Relaxed structures from a DFT study of Sc on Si's site at the Si core of the basal 90° Shockley partial in SiC (P63mc)

They can include metastable forms and reference structures, such as a clean host or a free molecule. Learned potentials proposed many of the starting structures, and made any amorphous part.

The defect in the dipole's cell (C448ScSi447, charge -1), relaxed in r2SCAN:
896
Lattice="19.5527 -20.1928 -1.5565 17.7566 20.1928 1.5522 0 0 12.3107" pbc="T T T"
C 14.098 -10.467 -0.189
Si 8.973 -2.386 -0.185
C 8.887 -5.503 -0.064
C 17.581 -17.968 -0.014
Si 19.373 -17.345 -0.011
C 19.461 -15.459 -0.015
Si 15.939 -14.79 -0.011
Si 21.247 -14.825 -0.012
C 15.97 -12.903 -0.01
C 21.296 -12.925 -0.016
Si 14.187 -12.281 -0.04
Si 19.524 -12.289 -0.012
Si 24.857 -12.31 -0.02
C 19.566 -10.397 -0.032
C 24.874 -10.398 -0.015
Si 12.411 -9.8 -0.046
Si 17.783 -9.777 -0.007
Si 23.091 -9.756 -0.014
Si 28.436 -9.761 -0.016
C 12.407 -7.914 -0.024
C 17.727 -7.871 -0.009
C 23.081 -7.844 -0.01
C 28.445 -7.831 -0.009
Si 8.882 -7.354 -0.036
Si 14.169 -7.252 -0.011
Si 19.49 -7.241 -0.009
Si 24.86 -7.198 -0.008
Si 30.236 -7.206 -0.017
C 14.117 -5.37 -0.027
C 19.441 -5.346 -0.008
C 24.832 -5.286 -0.003
C 30.262 -5.289 -0.021
Si 10.645 -4.888 -0.02
Si 5.408 -4.813 -0.021
Si 15.872 -4.74 -0.006
Si 21.203 -4.706 -0.01
Si 32.083 -4.69 -0.011
Si 26.62 -4.619 0.031
C 10.651 -3.053 -0.01
C 5.489 -2.926 -0.019
C 15.773 -2.846 0
C 21.089 -2.808 -0.012
C 32.165 -2.786 -0.016
Si 13.987 -2.25 0.001
Si 3.79 -2.238 0.01
Si 19.268 -2.193 -0.007
Si 24.642 -2.116 0.012
Si 30.377 -2.108 -0.028
C 13.784 -0.36 0.026
C 19.056 -0.307 -0.004
C 36.012 -0.305 -0.006
C 26.565 -2.685 0.092
C 4.054 -0.346 0.071
Si 5.932 0.243 0.122
Si 11.99 0.231 0.07
Si 27.168 0.534 0.372
Si 9.405 0.205 1.201
C 8.07 -3.027 1.362
Si 25.077 0.534 1.405
C 8.968 2.097 1.413
C 20.234 -17.983 1.533
C 22.123 -15.469 1.529
C 16.81 -15.435 1.527
Si 23.922 -14.851 1.522
Si 18.597 -14.821 1.527
C 13.325 -12.882 1.528
C 18.655 -12.947 1.527
C 23.961 -12.94 1.521
Si 16.895 -12.289 1.527
Si 22.185 -12.297 1.525
C 17.08 -10.468 1.527
C 11.545 -10.407 1.526
C 22.206 -10.396 1.527
C 27.545 -10.408 1.523
Si 9.772 -9.808 1.523
Sc 15.092 -9.789 1.527
Si 20.421 -9.766 1.528
Si 25.765 -9.755 1.525
C 9.76 -7.942 1.511
C 20.397 -7.862 1.529
C 25.766 -7.832 1.53
C 15.057 -7.693 1.525
Si 11.532 -7.331 1.525
Si 16.822 -7.225 1.528
Si 22.168 -7.226 1.53
Si 27.551 -7.188 1.535
C 6.255 -5.456 1.515
C 11.508 -5.463 1.529
C 16.792 -5.335 1.531
C 22.122 -5.329 1.531
C 27.559 -5.268 1.547
Si 8.03 -4.878 1.457
Si 13.241 -4.779 1.529
Si 18.535 -4.71 1.532
Si 23.893 -4.676 1.534
Si 29.386 -4.656 1.533
C 2.888 -2.872 1.541
C 13.164 -2.885 1.541
C 18.421 -2.818 1.534
C 23.777 -2.781 1.536
C 29.456 -2.76 1.533
Si 6.372 -2.358 1.526
Si 11.395 -2.308 1.526
Si 16.612 -2.212 1.541
Si 21.939 -2.174 1.533
Si 33.119 -2.174 1.527
C 21.692 -0.291 1.53
C 33.362 -0.283 1.501
Si 19.892 0.33 1.54
Si 35.163 0.336 1.524
Si 29.927 0.394 1.524
C 14.382 2.182 1.55
C 19.724 2.223 1.542
Si 5.183 2.797 1.544
Si 10.753 2.758 1.515
Si 16.154 2.823 1.545
Si 21.468 2.866 1.54
Si 31.859 2.894 1.544
C 5.251 4.697 1.535
C 10.689 4.661 1.53
C 16.067 4.714 1.542
C 21.395 4.75 1.545
C 31.92 4.776 1.541
Si 7.058 5.308 1.508
Si 12.47 5.317 1.539
Si 17.838 5.356 1.542
Si 28.426 5.458 1.548
C 7.082 7.23 1.526
C 12.445 7.228 1.54
C 17.797 7.251 1.543
C 23.115 7.283 1.547
C 28.423 7.321 1.542
Si 10.656 7.855 1.537
Si 16.013 7.87 1.543
Si 21.34 7.888 1.544
Si 26.65 7.917 1.547
C 10.661 9.773 1.542
C 16.006 9.765 1.544
C 21.324 9.765 1.542
C 26.635 9.777 1.537
Si 14.23 10.402 1.544
Si 19.556 10.396 1.543
Si 24.863 10.383 1.54
C 14.252 12.309 1.547
C 19.57 12.287 1.544
C 24.861 12.251 1.534
Si 16.04 12.93 1.546
Si 21.346 12.899 1.542
C 16.096 14.823 1.549
C 21.388 14.781 1.543
Si 17.892 15.45 1.549
Si 27.663 -2.093 1.608
C 11.153 -0.417 1.592
C 1.345 -0.318 1.551
C 16.392 -0.325 1.558
Si 3.152 0.302 1.567
Si 14.57 0.288 1.582
C 3.355 2.193 1.55
C 30.083 2.285 1.558
C 24.909 2.385 1.552
Si 26.662 2.991 1.602
C 26.663 4.845 1.574
Si 23.146 5.404 1.551
C 18.005 17.345 1.555
Si 16.257 17.994 1.552
C 28.156 -0.241 1.738
C 6.744 -0.522 1.758
C 8.276 -0.526 2.471
Si 8.808 -2.358 2.905
Si 8.881 -7.341 3.045
C 8.876 -5.479 3.02
Si 10.619 -4.832 3.049
Si 24.683 -2.12 3.045
C 30.821 -0.251 3.015
C 24.409 -0.238 3.001
Si 22.553 0.36 3.049
Si 7.942 2.72 2.971
C 7.956 4.643 3.026
C 17.576 -17.967 3.066
Si 19.369 -17.344 3.071
C 19.459 -15.458 3.071
Si 15.95 -14.777 3.066
Si 21.245 -14.824 3.067
C 15.977 -12.896 3.066
C 21.295 -12.924 3.067
Si 14.19 -12.284 3.097
Si 19.522 -12.289 3.066
Si 24.859 -12.312 3.058
C 19.566 -10.397 3.088
C 24.875 -10.399 3.064
Si 12.415 -9.804 3.096
Si 17.782 -9.778 3.063
Si 23.092 -9.757 3.067
Si 28.436 -9.76 3.064
C 12.414 -7.924 3.063
C 17.725 -7.872 3.065
C 23.081 -7.845 3.068
C 28.445 -7.831 3.074
Si 14.171 -7.253 3.061
Si 19.489 -7.242 3.068
Si 24.861 -7.2 3.069
Si 30.236 -7.206 3.076
C 14.12 -5.371 3.081
C 19.44 -5.348 3.071
C 24.835 -5.289 3.07
C 30.264 -5.29 3.084
Si 5.409 -4.818 3.064
Si 15.872 -4.738 3.069
Si 21.201 -4.708 3.071
Si 32.089 -4.697 3.074
Si 26.623 -4.621 3.076
C 5.495 -2.94 3.072
C 10.573 -2.934 3.056
C 15.77 -2.842 3.078
C 21.083 -2.813 3.071
C 32.184 -2.804 3.079
C 26.573 -2.689 3.079
Si 3.785 -2.248 3.08
Si 13.978 -2.244 3.086
Si 19.265 -2.194 3.075
Si 30.414 -2.112 3.07
C 13.698 -0.359 3.14
C 3.972 -0.35 3.11
C 19.046 -0.31 3.074
C 36.002 -0.304 3.075
Si 5.765 0.24 3.146
Si 0.505 0.32 3.093
Si 17.246 0.314 3.086
Si 32.565 0.361 3.052
C 6.069 2.131 3.067
C 11.662 2.123 3.086
C 17.07 2.208 3.082
C 22.353 2.247 3.081
C 32.711 2.252 3.076
C 27.526 2.375 3.149
Si 2.488 2.83 3.092
Si 13.453 2.784 3.089
Si 18.825 2.845 3.079
Si 24.07 2.93 3.101
Si 34.486 2.872 3.076
Si 29.277 2.999 3.093
C 13.377 4.683 3.08
C 18.74 4.732 3.081
C 24.029 4.801 3.101
C 29.299 4.848 3.083
Si 9.76 5.28 3.065
Si 15.157 5.336 3.082
Si 20.5 5.374 3.082
Si 25.782 5.445 3.107
Si 31.07 5.44 3.082
C 9.761 7.209 3.075
C 15.122 7.24 3.082
C 20.461 7.263 3.082
C 25.766 7.311 3.091
Si 7.981 7.863 3.069
Si 13.334 7.861 3.081
Si 18.682 7.879 3.081
Si 23.993 7.904 3.086
Si 29.313 7.924 3.082
C 13.333 9.768 3.083
C 18.67 9.765 3.082
C 23.977 9.77 3.079
Si 11.555 10.419 3.081
Si 16.898 10.399 3.082
Si 22.208 10.39 3.081
C 11.57 12.343 3.085
C 16.918 12.297 3.084
C 22.213 12.271 3.08
Si 18.699 12.918 3.084
Si 23.989 12.868 3.073
Si 13.367 12.951 3.084
C 18.753 14.807 3.086
C 13.413 14.85 3.085
Si 20.539 15.427 3.084
Si 15.223 15.467 3.087
C 15.33 17.364 3.088
Si 18.912 17.979 3.094
C 14.1 -10.47 3.243
Si 11.82 0.222 3.187
Si 27.876 0.563 3.444
Si 8.338 0.214 4.293
C 8.056 -3.006 4.496
Si 29.971 0.539 4.472
C 8.796 2.083 4.502
C 20.233 -17.982 4.609
Si 22.038 -17.36 4.611
C 22.123 -15.466 4.605
C 16.805 -15.436 4.606
Si 18.584 -14.808 4.606
Si 23.922 -14.849 4.597
C 13.306 -12.923 4.627
C 18.626 -12.913 4.605
C 23.961 -12.939 4.598
Si 16.854 -12.275 4.603
Si 22.185 -12.294 4.604
C 11.508 -10.412 4.624
C 16.861 -10.394 4.604
C 22.211 -10.394 4.612
C 27.544 -10.409 4.6
Si 9.754 -9.809 4.608
Si 15.062 -9.784 4.628
Si 20.43 -9.761 4.614
Si 25.766 -9.754 4.604
C 9.758 -7.944 4.586
C 15.058 -7.888 4.605
C 20.4 -7.858 4.609
C 25.765 -7.83 4.608
Si 11.527 -7.323 4.589
Si 16.821 -7.263 4.602
Si 22.172 -7.222 4.608
Si 27.546 -7.178 4.613
C 6.255 -5.462 4.597
C 11.502 -5.454 4.585
C 16.771 -5.37 4.608
C 22.129 -5.324 4.609
C 27.537 -5.244 4.626
Si 8.02 -4.868 4.556
Si 13.242 -4.783 4.609
Si 18.524 -4.727 4.608
Si 23.905 -4.669 4.607
Si 29.34 -4.605 4.609
C 2.891 -2.866 4.621
C 13.176 -2.903 4.618
C 18.411 -2.831 4.612
C 23.811 -2.766 4.599
C 29.339 -2.632 4.605
Si 11.411 -2.36 4.627
Si 6.376 -2.299 4.608
Si 16.61 -2.214 4.617
Si 21.95 -2.172 4.603
Si 33.129 -2.175 4.609
C 1.36 -0.319 4.641
C 16.405 -0.326 4.624
C 21.693 -0.292 4.58
C 33.362 -0.285 4.607
Si 14.595 0.29 4.64
Si 19.891 0.33 4.603
Si 35.16 0.337 4.617
Si 25.118 0.386 4.6
C 3.369 2.188 4.635
C 14.398 2.184 4.623
C 19.719 2.223 4.617
C 24.956 2.284 4.632
C 30.141 2.387 4.621
Si 10.683 2.686 4.599
Si 5.203 2.782 4.628
Si 16.161 2.826 4.621
Si 21.462 2.866 4.617
Si 31.892 2.937 4.617
C 10.656 4.621 4.61
C 5.259 4.687 4.616
C 16.072 4.716 4.62
C 21.392 4.751 4.621
C 26.66 4.832 4.649
C 31.94 4.805 4.62
Si 7.065 5.295 4.588
Si 12.453 5.297 4.616
Si 17.84 5.357 4.62
Si 23.14 5.417 4.627
Si 28.426 5.447 4.631
C 7.085 7.222 4.604
C 12.437 7.217 4.618
C 17.798 7.252 4.62
C 23.111 7.29 4.624
C 28.423 7.314 4.624
Si 10.654 7.855 4.614
Si 16.014 7.871 4.62
Si 21.338 7.891 4.621
Si 26.651 7.915 4.626
C 10.66 9.773 4.619
C 16.007 9.766 4.621
C 21.323 9.767 4.619
C 26.634 9.775 4.616
Si 14.23 10.405 4.621
Si 19.555 10.397 4.621
Si 24.864 10.384 4.616
C 14.252 12.311 4.623
C 19.569 12.287 4.622
C 24.862 12.255 4.612
Si 16.04 12.931 4.623
Si 21.345 12.898 4.62
C 16.096 14.824 4.625
C 21.387 14.779 4.621
Si 17.892 15.451 4.626
C 18.004 17.348 4.632
Si 16.254 17.995 4.63
Si 27.38 -2.065 4.674
C 6.592 -0.402 4.687
Si 3.18 0.298 4.667
Si 26.668 2.972 4.676
C 11.021 -0.53 4.837
C 26.893 -0.235 4.799
C 9.479 -0.552 5.514
Si 8.972 -2.385 5.971
C 17.581 -17.967 6.141
Si 19.371 -17.341 6.146
C 19.457 -15.45 6.145
Si 15.938 -14.794 6.144
Si 21.244 -14.823 6.144
C 15.968 -12.905 6.144
C 21.288 -12.921 6.143
Si 14.199 -12.276 6.147
Si 19.513 -12.286 6.142
Si 24.858 -12.309 6.137
C 19.528 -10.394 6.145
C 24.876 -10.398 6.144
Si 12.422 -9.795 6.145
Si 17.743 -9.766 6.141
Si 23.094 -9.755 6.147
Si 28.437 -9.761 6.139
C 12.408 -7.916 6.137
C 17.723 -7.871 6.145
C 23.082 -7.844 6.147
C 28.445 -7.831 6.147
Si 8.879 -7.353 6.12
Si 14.17 -7.282 6.141
Si 19.49 -7.242 6.145
Si 24.861 -7.198 6.147
Si 30.236 -7.205 6.138
C 8.885 -5.503 6.093
C 14.126 -5.4 6.148
C 19.437 -5.349 6.147
C 30.263 -5.289 6.135
Si 10.641 -4.886 6.136
Si 5.407 -4.812 6.133
Si 15.872 -4.749 6.147
Si 21.201 -4.707 6.146
Si 32.083 -4.69 6.144
C 10.649 -3.053 6.147
C 5.489 -2.926 6.136
C 21.086 -2.81 6.144
C 32.165 -2.785 6.139
Si 19.265 -2.198 6.149
Si 30.377 -2.108 6.127
C 24.232 -0.262 6.104
C 36.012 -0.305 6.15
C 30.643 -0.219 6.079
Si 22.489 0.351 6.13
Si 32.498 0.37 6.124
C 11.689 2.124 6.142
Si 7.953 2.723 6.09
C 7.96 4.646 6.126
Si 9.76 5.284 6.144
Si 7.981 7.863 6.147
C 14.2 -10.403 6.171
C 24.832 -5.285 6.153
Si 26.62 -4.618 6.187
C 15.772 -2.853 6.155
C 26.565 -2.685 6.247
Si 3.789 -2.238 6.166
Si 13.987 -2.249 6.16
Si 24.642 -2.116 6.168
C 13.784 -0.36 6.183
C 4.054 -0.346 6.226
C 19.055 -0.311 6.153
Si 11.99 0.231 6.226
Si 0.5 0.322 6.168
Si 17.241 0.313 6.166
C 6.1 2.14 6.184
C 17.068 2.207 6.163
C 22.344 2.246 6.152
C 27.512 2.349 6.228
C 32.7 2.253 6.155
Si 13.465 2.796 6.153
Si 18.824 2.842 6.159
Si 24.065 2.934 6.155
Si 29.266 2.942 6.176
Si 34.482 2.869 6.158
C 13.382 4.69 6.155
C 18.74 4.73 6.159
C 24.025 4.802 6.159
C 29.286 4.809 6.17
Si 15.16 5.34 6.156
Si 20.5 5.373 6.16
Si 25.781 5.442 6.181
Si 31.057 5.411 6.168
C 9.762 7.211 6.152
C 15.124 7.241 6.158
C 20.461 7.262 6.16
C 25.764 7.309 6.167
Si 13.335 7.86 6.156
Si 18.682 7.879 6.16
Si 23.991 7.903 6.162
Si 29.304 7.918 6.166
C 13.335 9.765 6.158
C 18.669 9.765 6.159
C 23.976 9.77 6.157
Si 11.557 10.415 6.158
Si 16.897 10.399 6.16
Si 22.207 10.39 6.158
C 11.576 12.332 6.163
C 16.917 12.298 6.162
C 22.213 12.27 6.158
Si 13.37 12.948 6.164
Si 18.699 12.919 6.161
Si 23.989 12.865 6.152
C 13.419 14.847 6.167
C 18.753 14.809 6.164
Si 20.539 15.43 6.163
Si 15.226 15.466 6.166
C 15.336 17.363 6.169
Si 18.913 17.98 6.175
Si 5.932 0.243 6.278
Si 27.168 0.534 6.527
Si 9.405 0.205 7.357
C 8.068 -3.027 7.518
Si 8.026 -4.877 7.612
Si 25.077 0.533 7.56
C 8.968 2.097 7.568
C 20.233 -17.981 7.688
C 22.122 -15.466 7.684
C 16.807 -15.434 7.682
Si 23.921 -14.85 7.677
Si 18.584 -14.806 7.682
C 13.319 -12.891 7.683
C 18.624 -12.912 7.682
C 23.958 -12.939 7.677
Si 16.853 -12.278 7.682
Si 22.181 -12.294 7.681
C 11.535 -10.414 7.681
C 16.863 -10.396 7.682
C 22.198 -10.393 7.682
C 27.547 -10.408 7.678
Si 9.762 -9.809 7.678
Si 15.08 -9.777 7.682
Si 20.411 -9.761 7.683
Si 25.768 -9.754 7.68
C 9.759 -7.943 7.666
C 15.062 -7.89 7.68
C 20.395 -7.86 7.685
C 25.767 -7.831 7.685
Si 11.528 -7.326 7.681
Si 16.823 -7.258 7.684
Si 22.169 -7.226 7.685
Si 27.552 -7.187 7.69
C 6.252 -5.455 7.67
C 11.505 -5.462 7.684
C 16.771 -5.369 7.687
C 22.121 -5.33 7.687
C 27.56 -5.268 7.702
Si 13.24 -4.785 7.684
Si 18.525 -4.727 7.687
Si 23.893 -4.676 7.689
Si 29.386 -4.656 7.688
C 2.888 -2.872 7.696
C 13.165 -2.891 7.696
C 18.412 -2.831 7.689
C 23.776 -2.781 7.691
C 29.457 -2.76 7.689
Si 6.371 -2.358 7.681
Si 11.394 -2.31 7.681
Si 16.608 -2.216 7.696
Si 21.938 -2.175 7.688
Si 33.119 -2.174 7.682
C 11.154 -0.418 7.747
C 1.345 -0.319 7.707
C 16.391 -0.328 7.713
C 21.692 -0.292 7.686
C 33.362 -0.284 7.655
Si 3.152 0.302 7.723
Si 14.571 0.289 7.738
Si 19.892 0.329 7.695
Si 35.163 0.337 7.679
Si 29.927 0.392 7.68
C 3.355 2.193 7.707
C 14.383 2.183 7.705
C 19.724 2.222 7.697
C 30.083 2.283 7.714
C 24.909 2.384 7.707
Si 5.183 2.797 7.7
Si 10.753 2.758 7.67
Si 16.154 2.824 7.701
Si 21.468 2.865 7.695
Si 31.86 2.888 7.701
C 5.252 4.697 7.691
C 10.689 4.661 7.686
C 16.068 4.715 7.697
C 21.394 4.75 7.7
C 26.66 4.843 7.729
C 31.922 4.768 7.702
Si 7.058 5.308 7.664
Si 12.47 5.317 7.694
Si 17.838 5.356 7.698
Si 23.145 5.404 7.706
Si 28.423 5.454 7.704
C 7.082 7.23 7.683
C 12.445 7.228 7.696
C 17.797 7.252 7.698
C 23.114 7.282 7.701
C 28.414 7.316 7.701
Si 10.657 7.855 7.693
Si 16.013 7.871 7.698
Si 21.339 7.888 7.699
Si 26.644 7.915 7.705
C 10.662 9.773 7.697
C 16.006 9.765 7.699
C 21.323 9.765 7.697
C 26.623 9.775 7.699
Si 14.23 10.402 7.699
Si 19.555 10.396 7.698
Si 24.856 10.383 7.698
C 14.252 12.309 7.702
C 19.569 12.287 7.699
C 24.859 12.251 7.691
Si 16.04 12.93 7.702
Si 21.345 12.899 7.697
C 16.096 14.823 7.704
C 21.387 14.781 7.698
Si 17.892 15.45 7.704
C 18.005 17.345 7.71
Si 16.257 17.994 7.707
Si 27.663 -2.094 7.763
Si 26.661 2.989 7.758
C 6.744 -0.522 7.913
C 28.156 -0.242 7.893
C 8.275 -0.526 8.626
Si 8.806 -2.357 9.06
Si 7.942 2.72 9.127
C 17.576 -17.966 9.221
Si 19.367 -17.34 9.224
C 19.454 -15.449 9.222
Si 15.949 -14.781 9.223
Si 21.242 -14.821 9.221
C 15.975 -12.898 9.223
C 21.286 -12.92 9.219
Si 14.201 -12.278 9.22
Si 19.511 -12.286 9.223
Si 24.86 -12.311 9.212
C 14.202 -10.406 9.193
C 19.527 -10.394 9.221
C 24.877 -10.399 9.217
Si 12.424 -9.799 9.216
Si 17.742 -9.767 9.225
Si 23.095 -9.756 9.218
Si 28.437 -9.76 9.22
C 12.414 -7.926 9.213
C 17.722 -7.873 9.222
C 23.082 -7.844 9.222
C 28.445 -7.831 9.229
Si 8.879 -7.34 9.199
Si 14.172 -7.283 9.22
Si 19.489 -7.243 9.224
Si 24.861 -7.199 9.223
Si 30.236 -7.206 9.231
C 8.873 -5.478 9.174
C 14.129 -5.401 9.217
C 19.435 -5.35 9.226
C 24.835 -5.289 9.224
C 30.265 -5.29 9.24
Si 5.408 -4.818 9.22
Si 10.615 -4.831 9.203
Si 15.872 -4.747 9.227
Si 21.199 -4.708 9.226
Si 32.089 -4.698 9.23
Si 26.623 -4.621 9.231
C 5.495 -2.94 9.228
C 10.571 -2.934 9.21
C 15.769 -2.849 9.233
C 21.08 -2.815 9.226
C 32.185 -2.804 9.234
C 26.573 -2.689 9.234
Si 3.785 -2.248 9.236
Si 13.978 -2.242 9.238
Si 19.262 -2.199 9.229
Si 24.683 -2.12 9.2
Si 30.414 -2.113 9.225
C 19.045 -0.313 9.228
C 30.821 -0.253 9.17
C 36.002 -0.303 9.231
C 24.409 -0.238 9.157
Si 0.504 0.321 9.249
Si 17.246 0.313 9.24
Si 22.553 0.36 9.204
Si 32.565 0.357 9.207
C 6.07 2.131 9.222
C 11.662 2.123 9.241
C 17.07 2.207 9.237
C 22.352 2.247 9.236
C 32.713 2.247 9.232
Si 2.488 2.831 9.248
Si 13.454 2.784 9.245
Si 18.824 2.845 9.234
Si 34.486 2.871 9.232
Si 29.277 2.995 9.248
C 7.956 4.643 9.181
C 13.377 4.684 9.236
C 18.74 4.732 9.236
C 29.297 4.844 9.238
Si 9.76 5.28 9.22
Si 15.157 5.336 9.237
Si 20.5 5.374 9.238
Si 31.069 5.431 9.237
C 9.762 7.209 9.23
C 15.122 7.24 9.237
C 20.461 7.263 9.238
C 25.76 7.308 9.246
Si 7.982 7.864 9.225
Si 13.334 7.861 9.237
Si 18.682 7.879 9.237
Si 23.988 7.903 9.241
Si 29.304 7.915 9.237
C 13.333 9.768 9.238
C 18.67 9.766 9.237
C 23.969 9.77 9.235
Si 11.555 10.419 9.237
Si 16.898 10.399 9.238
Si 22.203 10.391 9.236
C 11.57 12.343 9.24
C 16.918 12.297 9.24
C 22.211 12.271 9.235
Si 18.698 12.918 9.239
Si 23.986 12.869 9.228
Si 13.367 12.951 9.239
C 18.753 14.807 9.242
C 13.413 14.85 9.241
Si 20.539 15.427 9.24
Si 15.223 15.467 9.243
C 15.33 17.364 9.244
C 3.972 -0.35 9.265
C 13.7 -0.358 9.293
Si 5.765 0.24 9.301
Si 11.82 0.222 9.342
C 27.525 2.373 9.304
Si 24.069 2.929 9.256
C 24.026 4.799 9.256
Si 25.779 5.443 9.262
Si 18.912 17.979 9.25
Si 27.875 0.562 9.599
Si 8.338 0.214 10.448
Si 29.97 0.537 10.628
C 13.306 -12.923 10.742
C 11.507 -10.412 10.737
Si 9.753 -9.809 10.743
Si 15.062 -9.784 10.737
C 9.757 -7.944 10.736
Si 11.527 -7.323 10.744
C 11.502 -5.453 10.734
Si 8.02 -4.868 10.711
C 8.056 -3.006 10.651
C 21.693 -0.292 10.735
C 8.796 2.083 10.658
Si 7.065 5.295 10.743
C 20.233 -17.982 10.76
Si 22.038 -17.36 10.765
C 22.123 -15.466 10.757
C 16.805 -15.436 10.761
Si 18.584 -14.808 10.763
Si 23.922 -14.849 10.751
C 18.626 -12.913 10.762
C 23.961 -12.939 10.751
Si 16.854 -12.275 10.766
Si 22.185 -12.294 10.756
C 16.861 -10.393 10.764
C 22.211 -10.394 10.752
C 27.544 -10.409 10.755
Si 20.43 -9.761 10.752
Si 25.766 -9.754 10.758
C 15.058 -7.888 10.758
C 20.4 -7.858 10.76
C 25.765 -7.83 10.763
Si 16.821 -7.263 10.765
Si 22.172 -7.222 10.761
Si 27.546 -7.178 10.768
C 6.255 -5.462 10.752
C 16.771 -5.37 10.765
C 22.129 -5.324 10.763
C 27.537 -5.244 10.781
Si 13.242 -4.783 10.751
Si 18.524 -4.727 10.767
Si 23.905 -4.669 10.762
Si 29.34 -4.605 10.765
C 2.891 -2.866 10.776
C 13.176 -2.902 10.762
C 18.411 -2.831 10.769
C 23.811 -2.766 10.754
C 29.339 -2.632 10.761
Si 11.411 -2.36 10.779
Si 6.376 -2.299 10.764
Si 16.61 -2.214 10.772
Si 21.95 -2.172 10.758
Si 33.13 -2.175 10.765
Si 27.38 -2.065 10.829
C 6.592 -0.402 10.843
C 1.36 -0.319 10.796
C 16.405 -0.326 10.778
C 33.362 -0.285 10.763
Si 3.18 0.298 10.822
Si 14.595 0.29 10.795
Si 19.891 0.33 10.756
Si 35.16 0.338 10.773
Si 25.117 0.386 10.755
C 3.369 2.188 10.789
C 14.398 2.184 10.778
C 19.719 2.223 10.771
C 24.955 2.283 10.788
C 30.141 2.385 10.777
Si 10.684 2.685 10.754
Si 5.203 2.782 10.783
Si 16.161 2.826 10.776
Si 21.461 2.866 10.772
Si 31.893 2.931 10.771
Si 26.667 2.971 10.831
C 10.656 4.621 10.765
C 5.259 4.687 10.77
C 16.072 4.716 10.775
C 21.391 4.751 10.776
C 26.658 4.83 10.804
C 31.942 4.797 10.77
Si 12.453 5.297 10.771
Si 17.84 5.357 10.775
Si 23.139 5.416 10.783
Si 28.422 5.444 10.786
C 7.085 7.222 10.759
C 12.437 7.217 10.773
C 17.799 7.253 10.776
C 23.11 7.29 10.78
C 28.414 7.31 10.775
Si 10.655 7.855 10.77
Si 16.014 7.871 10.775
Si 21.337 7.891 10.777
Si 26.644 7.914 10.78
C 10.661 9.773 10.774
C 16.007 9.766 10.776
C 21.321 9.767 10.776
C 26.622 9.773 10.765
Si 14.23 10.405 10.776
Si 19.554 10.397 10.777
Si 24.857 10.384 10.769
C 14.252 12.311 10.778
C 19.568 12.287 10.778
C 24.86 12.256 10.766
Si 16.04 12.93 10.779
Si 21.344 12.898 10.775
C 16.096 14.824 10.781
C 21.386 14.779 10.777
Si 17.892 15.451 10.782
C 18.004 17.348 10.788
Si 16.254 17.995 10.785
C 11.021 -0.53 10.991
C 26.892 -0.235 10.954
C 9.48 -0.552 11.669
C 30.643 -0.219 12.235
Si 7.953 2.723 12.246
C 24.232 -0.262 12.259
Si 0.5 0.322 12.322
Si 17.241 0.314 12.32
Si 22.488 0.351 12.285
Si 32.498 0.37 12.28
C 6.1 2.14 12.339
C 11.689 2.124 12.297
C 17.067 2.207 12.317
C 22.344 2.246 12.307
C 32.7 2.253 12.311
Si 13.465 2.796 12.308
Si 18.824 2.842 12.314
Si 24.064 2.934 12.31
Si 29.266 2.942 12.331
Si 34.482 2.869 12.314
C 7.96 4.646 12.281
C 13.382 4.69 12.311
C 18.74 4.73 12.315
C 24.025 4.802 12.314
C 29.286 4.809 12.323
Si 9.76 5.283 12.3
Si 15.16 5.339 12.312
Si 20.5 5.373 12.316
Si 25.781 5.442 12.336
Si 31.057 5.411 12.306
C 9.762 7.211 12.307
C 15.124 7.241 12.313
C 20.461 7.262 12.316
C 25.764 7.309 12.323
Si 7.981 7.863 12.302
Si 13.335 7.86 12.311
Si 18.682 7.878 12.315
Si 23.991 7.903 12.318
Si 29.304 7.918 12.308
C 13.335 9.765 12.313
C 18.669 9.765 12.316
C 23.976 9.77 12.312
Si 11.557 10.415 12.314
Si 16.897 10.399 12.316
Si 22.207 10.39 12.314
C 11.576 12.332 12.318
C 16.917 12.298 12.317
C 22.213 12.27 12.313
Si 13.37 12.948 12.319
Si 18.699 12.919 12.317
Si 23.989 12.865 12.308
C 13.419 14.847 12.323
C 18.753 14.809 12.319
Si 20.539 15.43 12.318
Si 15.226 15.466 12.321
C 15.336 17.362 12.325
Si 18.914 17.98 12.33
C 27.512 2.349 12.383
